Calculated properties

With r2SCAN, we obtain for LaTeO4F (C2/m) a density of states effective mass for electrons of 1.0 m_0, an effective density of states in the conduction band at room temperature of 2.5e+19 per cm³, a ΔE to next CB of 0.56 eV, an effective hole mass of 8.1 m_0, a hole density-of-states effective mass of 10 m_0 and a N_v at room temperature of 8.3e+20 per cm³.

Calculations on Gd2Ta2O7Cl2 (C2/m) with r2SCAN yield a density of states effective mass for electrons of 4.0 m_0, an effective density of states in the conduction band at room temperature of 2e+20 per cm³, an energy distance to the next-lowest conduction band with the same spin orientation of 0.22 eV, an effective hole mass of 3.5 m_0, a hole density-of-states effective mass of 5.4 m_0 and a N_v at room temperature of 3.1e+20 per cm³.

Calculations on Cs2TiTe2S (C2/m) with r2SCAN+rVV10 yield a formation energy per atom of -1.30 eV/atom.

With r2SCAN + SOC, we obtain for CsLaZnSe3 (Cmcm) an energy separation of the spin-split valence bands of 0.00 meV, a linear spin-splitting coefficient for holes of 0.00 eV Å, a conduction-electron spin splitting of 0.00 meV and a coefficient α of the linear-in-k spin splitting in the conduction band of 0.00 eV Å.

Calculations on CrMoSe2S2 (P-6m2) with r2SCAN+rVV10 yield a CBM effective mass of 1.60 m_0.

Calculations on Rb2Zn(SO4)2·6H2O (P21/c) with r2SCAN yield a Zn NQCC (absolute value) of 9.95 MHz, a position of the highest-frequency peak in the zinc NQR spectrum of 2.88 MHz, an EFG tensor eigenvalue V_zz for S of -0.66 ×10²¹ V/m², a sulfur electric field gradient (EFG) asymmetry parameter of 0.63, a S NQCC (absolute value) of 1.11 MHz and a position of the highest-frequency peak in the sulfur NQR spectrum of 0.589 MHz.

Calculations on NpAgSb2 (P4/nmm) with r2SCAN yield a mean Np Bader volume of 22.9 Å^3, a mean Ag Bader volume of 20.0 Å^3 and a mean Sb Bader volume of 29.2 Å^3.

With r2SCAN+rVV10, we obtain for Bi2Sb2S3 (R-3m) a formation energy per atom of -0.29 eV/atom.

With r2SCAN, we obtain for Y2Rh3Zn (P63/mmc) an Y 4d partial density of states at the Fermi level per eV per Y atom of 0.84, a Rh 4d partial density of states at the Fermi level per eV per Rh atom of 0.68 and a Zn 3d partial density of states at the Fermi level per eV per Zn atom of 0.030.

Calculations on Sr2Pd4In3Sn (P-4m2) with r2SCAN yield a first-neighbor distance r(Pd–In) of 2.66 Å, a first-neighbor distance r(Pd–Sn) of 2.71 Å and a first-neighbor distance r(Sr–Pd) of 3.44 Å.

Calculations on LiAgAl (P3m1) with r2SCAN yield an interband imaginary permittivity ε″ at 0.5 eV of 11, an interband imaginary permittivity ε″ at 0.75 eV of 38, an interband imaginary permittivity ε″ at 1 eV of 27, an interband imaginary permittivity ε″ at 1.25 eV of 14, an interband imaginary permittivity ε″ at 1.5 eV of 10 and an interband imaginary permittivity ε″ at 2 eV of 18.

With r2SCAN, we obtain for Ce3Ru4Sn13 (Pm-3n) a formation energy per atom of -0.43 eV/atom.

With r2SCAN+rVV10, we obtain for Rb3Ag2CeCl9 (P-3m1) an in-plane (ab) hole effective mass of 4.4 m_0 and a m_h* along c of 8.8 m_0.

Calculations on Mg3Mn5O4(BO3)4 (P1) with r2SCAN+U yield a CBM effective mass of 11.00 m_0.

With r2SCAN, we obtain for CaPd2Pt3 (P6/mmm) an unscreened Drude plasma energy of 4.97 eV, a minimum Drude plasma frequency over polarization directions of 4.82 eV, a plasmonic quality factor −ε_1/ε_2 at 633 nm of 0.56, an α_s (opaque sample) of 31 %, a fraction of daylight transmitted by a 10-nm-thick film of 23 % and a spectral width of the hyperbolic regime of 0.00 eV.

Calculations on Ca2AsN3 (Cmce) with r2SCAN yield an energy above the convex hull of 0.0 meV per atom, a cohesive energy per atom of 4.37 eV/atom and a density of 3.97 g/cm3.

Calculations on C6H3N2SBr (P-1) with r2SCAN+rVV10 yield a stiffness matrix element C45 of 1.9 GPa, a stiffness matrix element C46 of -1.7 GPa and a stiffness matrix element C56 of -1.2 GPa.

With r2SCAN, we obtain for RaRh4O8 (R-3m) a wavelength of the reflectance dip of 720 nm and a R_min at the reflectivity dip of 13 %.

With r2SCAN, we obtain for TbNiGe3 (Cmmm) an EFG tensor eigenvalue V_zz for Ni of -3.54 ×10²¹ V/m², a nickel electric field gradient (EFG) asymmetry parameter of 0.07, a Ni NQCC (absolute value) of 13.9 MHz and a position of the highest-frequency peak in the nickel NQR spectrum of 6.94 MHz.

With r2SCAN, we obtain for LaNi2SbP (P4/nmm) a La 5d electron count per atom (filled states) of 2.4, an occupied La 5d band center relative to the Fermi level of -3.22 eV, a La 4f electron count per atom (filled states) of 0.2, an occupied La 4f band center relative to the Fermi level of -2.09 eV, a Ni 3d electron count per atom (filled states) of 8.9 and an occupied Ni 3d band center relative to the Fermi level of -2.10 eV.

Calculations on Sc8Ru2Pt (Imm2) with r2SCAN yield an intraband plasma frequency of 1.70 eV, a √⟨v_F²⟩ of 1.46 ×10⁵ m/s, an interconnect figure of merit ρλ of 27.5 ×10⁻¹⁶ Ω m², a minimum plasma energy ħω_p of 1.12 eV, a maximum Drude plasma frequency of 2.39 eV and a resistivity scaling figure of merit ρλ for the best axis of 14.3 ×10⁻¹⁶ Ω m².

Calculations on Sr2Si2O5(OH)2·H2O (Fdd2) with r2SCAN shifted to the HSE06 gap yield a refractive index n (λ → ∞) of 1.60, an ion-clamped dielectric constant of 2.55, an optical constant n at 589 nm of 1.61, a static electronic birefringence of 0.010, a birefringence value (Δn) at λ = 589 nm of 0.011 and a reciprocal dispersive power of 74.

With HSE06, we obtain for Co2PdPt3 (P4/mmm) a theoretical electronic band gap of 0.00 eV.

Calculations on BaAgSi2 (Cmcm) with r2SCAN yield an intensity reflection coefficient at 450 nm of 42 %, an intensity reflection coefficient at 550 nm of 41 %, an intensity reflection coefficient at 633 nm of 44 % and an intensity reflection coefficient at 650 nm of 44 %.